Calculated properties

## Sc8PdCu2 (C2/m), neutral Cu-on-Sc antisite (site 1 of 4), 33-atom cell
r2SCAN results
mean outward shift of the defect site's first shell of neighbours: -0.063 Å
largest shift of a host atom: 0.225 Å

## Ni7Sn (P-6m2), neutral Ni vacancy (site 3 of 3), 24-atom cell
r2SCAN results
density of states within about 0.4 eV of the Fermi level: 1.120 states/eV per atom
spin polarisation near the Fermi level: -61.38 %
net spin moment of the cell: 10.2 μB
largest spin moment on one atom: 0.838 μB

## L12 Ni3Ge (Pm-3m), Cu_Ge center, 1 out of 8
PET-OMat-S (machine-learned potential) results
substitution energy: 1.43 eV

## B2 Mo2 V1(101) surface (P4/mbm), 9.6 Å slab
r2SCAN results
work function: 3.90 eV

## Pt3 S3 Se5 V1 (Cm)
r2SCAN+D3(BJ) results
volume: 20.3 Å³/atom

## At3 La1 (Cmcm), sheet, layer number N = 1
r2SCAN+D4 results
electron affinity: 3.56 eV

## Co6 Hf1 Si6 Ti2 (Fmmm)
LDA results
remark: doubtful: it includes the strain energy of another functional's geometry
formation energy: -0.77 eV/atom

## In2 S8 Zn5 (I-4m2), Cd_Zn center (site 2 of 2), 1 out of 10
DD-r2SCANH results
calculated widest gap near the Fermi level: 3.051 eV
calculated gap between filled and empty levels: 3.051 eV
experiment: undoped In2 S8 Zn5 (hexagonal): band gap = 2.84 eV

## Mo3 Re1 Sn4 W4 (Amm2)
PBEsol results
calculated band gap: 0.00 eV

## Ca3 Ga3 Ge2 Mn1(10-10) surface (P-62m), 18.1 Å slab
HISS results
remark: doubtful: it includes the strain energy of another functional's geometry
surface energy: 0.97 J/m2

## Al2 Hf1 Ir1 (Cmcm)
r2SCAN results
volume: 16.8 Å³/atom

## Ba1 Bi1 Hg1 Rb1(110) surface (F-43m), 5.9 Å slab
PBEsol results
ionization energy: 2.85 eV

## Ca5 Ga1 Ge2 (I4/mcm), Sn_Ga center, 1 out of 4
r2SCAN+SOC results
remark: doubtful: it includes the strain energy of another functional's geometry
substitution energy: -1.29 eV

## Bi4 Pb7 Se13 (P-1)
DD-r2SCANH results
calculated widest gap near the Fermi level: 1.058 eV
calculated gap between filled and empty levels: 1.058 eV
experiment: Bi4 Pb7 Se13 (monoclinic, C2/m): band gap = 0.29 eV

## Fe1 H6 Mg1 Rb2(11-20) surface (P-3m1), 9.0 Å slab
r2SCAN results
surface energy: 0.38 J/m2

## K1 O8 V3 (P21/m), Ba_K center, 1 out of 4
r2SCAN+D3(BJ) results
substitution energy: -3.32 eV

## Ag7 Au2 (P-31m), Ni_Au center, 25% Ni doping
HSE06 results
density of states within about 0.4 eV of the Fermi level: 0.261 states/eV per atom

## B2 Co1 Mn1 (Pmc21), Va_B^{0} center (site 1 of 2), 32-atom supercell
PBEsol results
density of states within about 0.4 eV of the Fermi level: 0.749 states/eV per atom
spin polarisation near the Fermi level: -30.00 %
net spin moment of the cell: 17.82 μB
largest spin moment on one atom: 2.121 μB

## Cr1 Ir5(110) surface (Amm2), 5.7 Å slab
PBEsol results
remark: doubtful
mean distance to the nearest neighbour: 2.543 Å
distance between the film's outermost nuclei: 4.364 Å
shortest distance between two atoms: 2.466 Å

## ZrTa2Pt2Se10 (P3m1), Bi substituting for Pt (site 2 of 2), 1 in 6
SOGGA11 results
remark: doubtful: it includes the strain energy of another functional's geometry
substitution energy: 0.71 eV

## Ni3Cu7 (C2/m), (010) surface, 7.1 Å film
HSE06 results
calculated band gap: 0.00 eV

## Al2 S1 Si1 (I-42d)
LDA results
mean electron effective mass: 0.32 m_e

## Ba4 I5 P1 (P-1), Cl_I center (site 3 of 3), 1 out of 15
r2SCAN results
lattice constant a: 4.917 Å
lattice constant b: 9.592 Å
lattice constant c: 10.99 Å
mean distance from the doped site to its 3 nearest neighbours: 3.037 Å
change in volume per atom: -0.588 %

## Fe1 Ir2 Ni8(110) surface (C2/m), 6.8 Å slab
PBEsol results
surface energy: 2.96 J/m2